First-principles data

Crystal & Method & Magnetic moment per atom [μ_B/atom] \\
\hline
rhombohedral CsPbF3 & PBE & 0.00 \\